DFT (PBEsol) gives MgZr2Sn in I4/mmm, tetragonal an elastic constant C13 of 71.65 GPa, an elastic constant C33 of 137.4 GPa, an elastic constant C44 of 81.88 GPa, a Drude plasma energy (mean over directions) of 3.939 eV, a Drude plasma energy (in the basal plane) of 4.555 eV and a Drude plasma energy (along c) of 2.248 eV. r2SCAN meta-GGA predicts that LaPdAs2 in R-3m, rhombohedral (remark: doubtful: it relaxed to a cell whose proportions differ from the given one's by over 8%) has an elastic constant C13 of 74.16 GPa, an elastic constant C33 of 99.29 GPa, an elastic constant C44 of 1.47 GPa, a Drude plasma energy (mean over directions) of 4.787 eV, a Drude plasma energy (in the basal plane) of 5.105 eV and a Drude plasma energy (along c) of 4.079 eV. DFT (PBEsol) gives MgHfCu2 in P4/mmm, tetragonal an elastic constant C13 of 76.56 GPa, an elastic constant C33 of 142.6 GPa, an elastic constant C44 of 53.93 GPa, a Drude plasma energy (mean over directions) of 5.458 eV, a Drude plasma energy (in the basal plane) of 5.482 eV and a Drude plasma energy (along c) of 5.409 eV. HSE06 hybrid DFT gives VCoGa2 in P4/mmm, tetragonal an elastic constant C13 of 148.1 GPa, an elastic constant C33 of 225.8 GPa, an elastic constant C44 of 131.5 GPa, a Poisson's ratio (Hill average) of 0.282, a longitudinal speed of sound in a polycrystal of 6.089 km/s and a transverse speed of sound in a polycrystal of 3.353 km/s. DFT-LDA gives Rb2ZnH4 in I4/mmm an elastic constant C13 of 11.53 GPa, an elastic constant C33 of 38.88 GPa, an elastic constant C44 of 8.44 GPa, a Poisson's ratio (Hill average) of 0.249, a longitudinal speed of sound in a polycrystal of 3.415 km/s and a transverse speed of sound in a polycrystal of 1.975 km/s. DFT (PBEsol) gives CaNi4S6O2 in R-3m, rhombohedral an elastic constant C13 of 31.73 GPa, an elastic constant C33 of 61.90 GPa, an elastic constant C44 of 11.13 GPa, a highest zone-centre vibration of the computed cell of 453.7 cm⁻¹, a largest spin moment on one atom of 0.156 μB and a Poisson's ratio (Hill average) of 0.323. rVV10 gives LiMn3S4F2 in P-3m1, trigonal an elastic constant C13 of 22.89 GPa, an elastic constant C33 of 47.26 GPa, an elastic constant C44 of 11.88 GPa, a largest spin moment on one atom of 4.010 μB and a Poisson's ratio (Hill average) of 0.329. DFT (PBEsol) gives Cd4MgTe5 in R3m an elastic constant C13 of 27.35 GPa, an elastic constant C33 of 64.75 GPa, an elastic constant C44 of 11.73 GPa, a Poisson's ratio (Hill average) of 0.348, a longitudinal speed of sound in a polycrystal of 3.277 km/s and a transverse speed of sound in a polycrystal of 1.582 km/s. DFT (PBEsol) predicts that Mn6SiGe2 in P-62m, hexagonal has an elastic constant C13 of 105.1 GPa, an elastic constant C33 of 98.70 GPa, an elastic constant C44 of 97.05 GPa, a largest spin moment on one atom of 2.933 μB, a Poisson's ratio (Hill average) of 0.291 and a longitudinal speed of sound in a polycrystal of 5.127 km/s. DFT (PBEsol) gives MgIn2GeN4 in I-42m, tetragonal an elastic constant C13 of 122.9 GPa, an elastic constant C33 of 175.7 GPa, an elastic constant C44 of 101.3 GPa, a Poisson's ratio (Hill average) of 0.302, a longitudinal speed of sound in a polycrystal of 6.284 km/s and a transverse speed of sound in a polycrystal of 3.346 km/s. GAM gives RbNaZn2P2 in P-3m1, trigonal an elastic constant C13 of 7.90 GPa, an elastic constant C33 of 41.41 GPa, an elastic constant C44 of 13.69 GPa, a Poisson's ratio (Hill average) of 0.240, a longitudinal speed of sound in a polycrystal of 4.349 km/s and a transverse speed of sound in a polycrystal of 2.544 km/s. HSE06 hybrid DFT predicts that HfTiMnNi in P4mm, tetragonal has an elastic constant C13 of 95.90 GPa, an elastic constant C33 of 316.5 GPa, an elastic constant C44 of 68.88 GPa, a Poisson's ratio (Hill average) of 0.304, a longitudinal speed of sound in a polycrystal of 5.315 km/s and a transverse speed of sound in a polycrystal of 2.819 km/s. DFT (PBEsol) predicts that CsTl2InCl6 in R3, rhombohedral has an elastic constant C13 of 13.05 GPa, an elastic constant C33 of 15.82 GPa, an elastic constant C44 of 5.75 GPa, a Poisson's ratio (Hill average) of 0.400, a longitudinal speed of sound in a polycrystal of 2.236 km/s and a transverse speed of sound in a polycrystal of 0.913 km/s. DFT (PBEsol) gives Ta3In in P4/mmm, tetragonal an elastic constant C13 of 126.6 GPa, an elastic constant C33 of 216.5 GPa, an elastic constant C44 of 103.5 GPa, a Drude plasma energy (mean over directions) of 3.784 eV, a Drude plasma energy (in the basal plane) of 4.094 eV and a Drude plasma energy (along c) of 3.071 eV. DFT (PBEsol) predicts that Ba2SbH in P4/nmm, tetragonal has an elastic constant C13 of 13.84 GPa, an elastic constant C33 of 82.20 GPa, an elastic constant C44 of 15.64 GPa, a Poisson's ratio (Hill average) of 0.234, a longitudinal speed of sound in a polycrystal of 3.401 km/s and a transverse speed of sound in a polycrystal of 2.003 km/s. DFT (PBEsol) predicts that TaNbMoAl in P4mm has an elastic constant C13 of 151.6 GPa, an elastic constant C33 of 262.6 GPa, an elastic constant C44 of 93.16 GPa, a Drude plasma energy (mean over directions) of 4.112 eV, a Drude plasma energy (in the basal plane) of 4.409 eV and a Drude plasma energy (along c) of 3.442 eV. DFT-LDA gives Cs2SeN2 in R-3m, rhombohedral an elastic constant C13 of 7.46 GPa, an elastic constant C33 of 55.26 GPa, an elastic constant C44 of 10.14 GPa, a Poisson's ratio (Hill average) of 0.281, a longitudinal speed of sound in a polycrystal of 2.755 km/s and a transverse speed of sound in a polycrystal of 1.521 km/s. HSE06 hybrid DFT gives MgY2Cu in P4/mmm, tetragonal an elastic constant C13 of 37.87 GPa, an elastic constant C33 of 64.70 GPa, an elastic constant C44 of 40.77 GPa, a Poisson's ratio (Hill average) of 0.257, a longitudinal speed of sound in a polycrystal of 4.510 km/s and a transverse speed of sound in a polycrystal of 2.580 km/s. DFT (PBEsol) predicts that InCdBiCl6 in P312, trigonal has an elastic constant C13 of 13.09 GPa, an elastic constant C33 of 15.53 GPa, an elastic constant C44 of 6.81 GPa, a Poisson's ratio (Hill average) of 0.354, a longitudinal speed of sound in a polycrystal of 2.517 km/s and a transverse speed of sound in a polycrystal of 1.198 km/s. DFT (PBEsol) predicts that Sc3In3AlN7 in R3m, rhombohedral has an elastic constant C13 of 100.1 GPa, an elastic constant C33 of 397.6 GPa, an elastic constant C44 of 101.1 GPa, a Poisson's ratio (Hill average) of 0.253, a longitudinal speed of sound in a polycrystal of 7.574 km/s and a transverse speed of sound in a polycrystal of 4.355 km/s. HISS gives MoMnAl in I4mm an elastic constant C13 of 143.0 GPa, an elastic constant C33 of 330.2 GPa, an elastic constant C44 of 137.4 GPa, a Poisson's ratio (Hill average) of 0.235, a longitudinal speed of sound in a polycrystal of 7.281 km/s and a transverse speed of sound in a polycrystal of 4.285 km/s. DFT (PBEsol) predicts that La3InCu4O8 in R-3m, rhombohedral has an elastic constant C13 of 88.51 GPa, an elastic constant C33 of 225.4 GPa, an elastic constant C44 of 12.22 GPa, a Poisson's ratio (Hill average) of 0.390, a longitudinal speed of sound in a polycrystal of 5.136 km/s and a transverse speed of sound in a polycrystal of 2.183 km/s. DFT (PBEsol) gives LaPtSi2 in R-3m an elastic constant C13 of 74.57 GPa, an elastic constant C33 of 152.4 GPa, an elastic constant C44 of 75.72 GPa, a Drude plasma energy (mean over directions) of 4.219 eV, a Drude plasma energy (in the basal plane) of 4.247 eV and a Drude plasma energy (along c) of 4.163 eV. DFT (PBEsol) gives Zn2SiO4 (zinc silicate) in I-42m, tetragonal an elastic constant C13 of 96.70 GPa, an elastic constant C33 of 129.8 GPa, an elastic constant C44 of 54.55 GPa, a Poisson's ratio (Hill average) of 0.351, a longitudinal speed of sound in a polycrystal of 5.997 km/s and a transverse speed of sound in a polycrystal of 2.873 km/s. rev-vdW-DF2 gives Pb3Bi2Se6 in R-3m, rhombohedral an elastic constant C13 of 28.40 GPa, an elastic constant C33 of 53.44 GPa, an elastic constant C44 of 32.81 GPa and a Poisson's ratio (Hill average) of 0.249. HSE06 hybrid DFT gives Lu2CoNi3 in R-3m, rhombohedral an elastic constant C13 of 107.0 GPa, an elastic constant C33 of 195.4 GPa, an elastic constant C44 of 32.28 GPa, a largest spin moment on one atom of 1.843 μB, a Poisson's ratio (Hill average) of 0.382 and a longitudinal speed of sound in a polycrystal of 3.434 km/s. rVV10 gives CdSnS2 in P6_3mc, hexagonal an elastic constant C13 of 22.60 GPa, an elastic constant C33 of 79.38 GPa, an elastic constant C44 of 6.16 GPa, a Poisson's ratio (Hill average) of 0.383, a longitudinal speed of sound in a polycrystal of 3.336 km/s and a transverse speed of sound in a polycrystal of 1.454 km/s. HSE06 hybrid DFT predicts that BaMgPd2 in R-3m, rhombohedral has an elastic constant C13 of 22.51 GPa, an elastic constant C33 of 70.46 GPa, an elastic constant C44 of 14.44 GPa, a Poisson's ratio (Hill average) of 0.292, a longitudinal speed of sound in a polycrystal of 3.324 km/s and a transverse speed of sound in a polycrystal of 1.801 km/s. HISS predicts that In2PdNi in P4/mmm, tetragonal has an elastic constant C13 of 118.3 GPa, an elastic constant C33 of 181.2 GPa, an elastic constant C44 of 72.59 GPa, a Poisson's ratio (Hill average) of 0.342, a longitudinal speed of sound in a polycrystal of 4.485 km/s and a transverse speed of sound in a polycrystal of 2.195 km/s. HSE12+SOC predicts that BaCdSe2 in P63/mmc has an elastic constant C13 of 33.10 GPa, an elastic constant C33 of 90.29 GPa, an elastic constant C44 of 17.66 GPa, a Poisson's ratio (Hill average) of 0.361, a longitudinal speed of sound in a polycrystal of 3.471 km/s and a transverse speed of sound in a polycrystal of 1.618 km/s. DFT (PBEsol) gives Al4P2AsSb in P3m1, trigonal an elastic constant C13 of 37.33 GPa, an elastic constant C33 of 147.8 GPa, an elastic constant C44 of 29.28 GPa, a Poisson's ratio (Hill average) of 0.280, a Vickers hardness (empirical estimate) of 5.597 GPa and a longitudinal speed of sound in a polycrystal of 6.064 km/s. rVV10 gives InAl3Te4 in P6_3mc, hexagonal an elastic constant C13 of 10.99 GPa, an elastic constant C33 of 34.17 GPa, an elastic constant C44 of 8.61 GPa and a Poisson's ratio (Hill average) of 0.263.